Computed values

formula & symmetry & system & functional & remark & result \\
\hline
FeAs$_{4}$ & #12 & (010) facet, t$_{film}$ = 11.2 Å & HSE12s & - & ionization potential 5.1 eV \\
Mg$_{3}$HfAu$_{4}$ & #123 & - & DFT-PBEsol & - & volume 18 Å³/atom \\
ordered Hf$_{0.375}$Ti$_{0.625}$Si & #6 & neutral Ti antisite on the Hf site ($\mathrm{Ti_{Hf}}$) (site 1 of 3), calculated in a cell of 32 atoms & DFT-r2SCAN & - & density of states within about 0.4 eV of the Fermi level 0.352 states/eV per atom \\
ordered K$_{2}$Na$_{0.5}$Li$_{0.5}$BP$_{2}$ & #8 & - & MACE-MPA-0 (machine-learned potential) & - & formation energy -0.4 eV/atom \\
Pt$_{3}$Pd$_{2}$ & #139 & (110) facet, t$_{film}$ = 3.9 Å & DFT-HSE06 & doubtful: it includes the strain energy of another functional's geometry & surface energy 1.9 J/m2 \\
Nb$_{6}$Mo$_{5}$Al & #12 & Zr-on-Nb substitution ($\mathrm{Zr_{Nb}}$) (next to 2 Al, 6 Mo and 6 Nb), site fraction 1/12 & SOGGA & - & density of states within about 0.4 eV of the Fermi level 0.667 states/eV per atom \\
Cs2WClBr5 & I4mm & neutral antisite W on the Br sublattice (site 1 of 2), calculated in a cell of 36 atoms & r2SCAN+SOC & - & density of states within about 0.4 eV of the Fermi level 0.539 states/eV per atom \\
YScCu & #129 & - & PET-OMAD-S (machine-learned potential) & - & shear modulus (Hill average) 24.99 GPa; Young's modulus (Hill average) 66.42 GPa; elastic constant C11 81.56 GPa; elastic constant C12 56.84 GPa; elastic constant C13 46.39 GPa; elastic constant C33 124.8 GPa \\
Cd$_{3}$Zn$_{3}$S$_{4}$Se$_{2}$ & #1 & neutral Cd vacancy ($\mathrm{V_{Cd}}$) (next to 2 S and 2 Se), calculated in a cell of 36 atoms & DFT-HSE06 & - & calculated widest gap near the Fermi level 1.669 eV; calculated gap between filled and empty levels 0.271 eV; net spin moment of the cell 2 μB; largest spin moment on one atom 0.465 μB \\
MgC2 & P42/mnm & Rh substituting for Mg, 1 in 16 & DD-RSH-CAM & - & calculated widest gap near the Fermi level 4.196 eV; calculated gap between filled and empty levels 4.196 eV; net spin moment of the cell 1 μB; largest spin moment on one atom 0.790 μB \\
B2 PdIn & - & Al-on-Pd substitution ($\mathrm{Al_{Pd}}$), site fraction 1/16 & r2SCAN+SOC & doubtful & substitution energy 1.9 eV \\
ordered HfPtSe$_{2.5}$Te$_{1.5}$ & #6 & As-on-Se substitution ($\mathrm{As_{Se}}$) (site 3 of 5), site fraction 1/10 & r2SCAN+D3(BJ) & - & substitution energy 1.5 eV \\